First-principles data

crystal, system, theory, remark, Eq − ½(E_(q−1) + E_(q+1)) (> 0: charge state q never stable) [eV]
amorphous InGaZnO4, "O vacancy (charge +1; the missing O was bonded to 1 Ga and 2 Zn; nearest metals Zn at 1.8 Å, Ga at 1.8 Å, Zn at 2.3 Å, Zn at 2.6 Å and Zn at 3.2 Å)", HSE, not checked against measurements; a learned potential made the glass; it may ionize in a larger cell, 0.73
amorphous In-Ga-Zn-O (In:Ga:Zn = 1:3:6), "O vacancy (charge +1; the missing O was bonded to 1 Ga and 3 Zn; nearest metals Zn at 2.1 Å, Zn at 2.2 Å, Zn at 2.5 Å, Ga at 2.5 Å and Ga at 3.1 Å)", HSE, not checked against measurements; a learned potential made the glass, 0.99